With DFT-HSE06, we obtain for strontium pyroniobate (Cmc2₁, no. 36) a calculated energy gap of 4.17 eV. In the lab, it shows a band gap of 3.9 eV (layered perovskite).
Calculations on PtRhFe (P4/nmm, no. 129) with DFT-PBEsol yield a near-Fermi-level density of states (DOS, window half-width ≈ 0.2 eV) of 1.092 states/eV per atom, a spin polarization around the Fermi energy of 12.09 %, a highest spin moment of any atom of 2.653 μ_B, a magnetocrystalline anisotropy energy (MAE, easy axis positive) of 0.162 meV atom⁻¹, a magneto-crystalline anisotropy energy (MAE) per volume (positive values favour an easy axis) of 1.946 MJ/m³ and an orbital magnetic moment of the most magnetic element of 0.059 μ_B.
Calculations on YbRbS₂ (P6₃/mmc, no. 194) with DFT-HSE06 yield an elastic stiffness c33 of 89.49 GPa, an elastic stiffness c44 of 26.09 GPa, a Poisson's ratio (Hill) of 0.243, a longitudinal wave speed cL in a polycrystal of 4.141 km/s, a polycrystalline shear wave velocity of 2.413 km/s and an elastic Debye temperature θD of 268.3 K.
Calculations on SnAg₂MgSe₄ (I4̄2m, no. 121) ((110) in-plane biaxial strain of +0.75%) with DFT-HSE06 yield a volume per atom of 27.8 A^3/atom.